DFT results

With DD-PBE0 on HSE06 geometries, we obtain for Sr on Hf's site next to Ti on Hf's site in HfZrO4 [Pc] (polar orthorhombic phase, Hf and Zr in alternate (001) planes, charge -1, spin 1/2, about C1 symmetry, nucleus: Hf with 7 O at 2.04 to 2.27 Å, 3.14 Å from the atom with the most spin) (remark: this charge is never the stable one) a local spin population from Voronoi analysis of -0.004 electrons.
Calculations on H<sub>2</sub>O<sub>2</sub>* → OOH* + H* on Rh(111) precovered with 9.9 CO/nm² (surface cell area 1.01 nm²) with harmonic transition-state theory on rev-vdW-DF2 (remark: this method missed its lab check on clean surfaces' barriers) yield a log10(k<sub>f</sub>/s⁻¹) at 200 °C of 3.9, a log10(k<sub>f</sub>/s⁻¹) at 300 °C of 5.4, a log10(k<sub>f</sub>/s⁻¹) at 400 °C of 6.5 and a log10 of the reactive sticking coefficient at 300 °C, neglecting site blocking by the layer of -5.9.
Calculations on an O atom (bonded to 1 In, 1 Ga and 1 Zn; 3.34 Å from the defect) at an O vacancy with one H 4.0 Å away (charge -1; as H on metal; the missing O was bonded to 2 Ga and 2 Zn; the metals nearest to the vacant site are Ga at 1.3 Å, Zn at 1.8 Å, Zn at 2.0 Å, Zn at 3.1 Å and Ga at 3.6 Å) in amorphous In-Ga-Zn oxide (In:Ga:Zn = 1:3:6) with DFT (r2SCAN) (remark: not checked against measurements; a learned potential made the glass; metals trap two of the electrons, and in HSE06 such forms are almost never as stable as charge +1; includes a lasting rearrangement of the glass; without the cell's charged background, about 0.2 eV higher per unit of positive charge; with the core hole its sign may differ) yield an initial-state contribution to the O 1s binding energy shift from the average over O atoms in the defect-free film of -0.23 eV and an initial-state O 1s core-level binding energy shift relative to the same atom in the defect-free structure of -0.04 eV.
With HSE06 on r2SCAN geometries, we obtain for Tl-doped InGaZnO<sub>4</sub> (R3m, 25% of Zn sites substituted, 3.1×10²¹ cm⁻³) (periodically doped crystal, Ga and Zn segregated by layer, neutral dopants, cell held at the pristine r2SCAN size and shape, no spin-orbit interaction) (remark: not checked against measurements; its carriers are neither clearly free nor bound) a doping-induced valence band edge shift (aligned at the host cores) of -0.188 eV, a Bloch character retained by the valence band edge of 81 % and a projection of the VBM state onto Tl of 2.9 %.
With HSE06 on r2SCAN+rVV10 geometries, we obtain for the antipolar Pbca phase of HfO<sub>2</sub> with La substituted on 6.25% of the cation sites and 1.56% of the O sites vacant for charge compensation (epitaxially strained to the (111) plane of the polar phase at -3% biaxial strain, in its own lowest-energy orientation, single Hf<sub>30</sub>La<sub>2</sub>O<sub>63</sub> SQS) (remark: not checked against measurements) a relative energy with respect to the ferroelectric Pca2_1 film of 5.5 meV per formula unit.
Calculations on a free-standing 0.42 nm thick (110) film of purple plague (AuAl<sub>2</sub>) [Fm-3m, no. 225] (2-atomic-layer film with current flowing along [1-10] at 300 K) with RPBE on rescaled r2SCAN geometries (remark: not checked against measurements) yield a G<sub>ball</sub>/W of 3.32 G₀/nm, a Sharvin conductance per unit cross section G<sub>Sh</sub>/A of 0.598 ×10¹⁵ S/m², a ballistic conductance per unit area relative to bulk of 0.856 and a bulk-normalized conductivity (CRTA, same τ as bulk) of 0.657.
With rev-vdW-DF2, we obtain for RhCl3/RhSi(011) (MnP-type, b < a < c setting, Si-terminated) with 8.2 I/nm² preadsorbed (A = 1.58 nm²) (remark: this method missed its lab check on clean surfaces; the layer rearranges into a higher form than its reference, and a lower one may exist) a ΔE<sub>ads</sub> (negative for stable adsorption) of -2.78 eV.
Calculations on HCOOH* dissociation into HCO* and OH* on F-precovered Ir(211) (12.8 F/nm²) (surface cell area 1.09 nm²) with harmonic transition-state theory on r2SCAN+rVV10//rev-vdW-DF2 (remark: the same calculation in rev-vdW-DF2 missed its lab check on clean surfaces' barriers; the barrier may be too high, as the path starts above the reactants' lowest state; the layer rearranges into a higher form than its reference, and a lower one may exist) yield a log10(k<sub>f</sub>/s⁻¹) at 200 °C of -3.5, a log10(k<sub>f</sub>/s⁻¹) at 300 °C of -0.8, a log10(k<sub>f</sub>/s⁻¹) at 400 °C of 1.1 and a log10 of the reactive sticking coefficient at 300 °C, neglecting site blocking by the layer of -6.6.